compound; space group; system; method; unit-cell parameter a [angstrom]; cell length c [angstrom]; average bond length at the dopant site (4 nearest neighbors) [angstrom]; change in average atomic volume [%]
Ge2Si3; R3m; B substituting for Si (site 5 of 6), 16.7% B; PBE; 3.818; 47.31; 2.185; -7.842